formula & space group & theory & result \\
\hline
KAgHfF6 & P312 & HSE06 & theoretical direct gap E_g,dir 5.420 eV; G_H 8.35 GPa; E_Hill 22.07 GPa; elastic stiffness coefficient c11 43.20 GPa; elastic stiffness coefficient c12 27.29 GPa; elastic stiffness coefficient c13 13.18 GPa \\
W3V & Fm-3m & HISS & theoretical band gap E_g 0.00 eV \\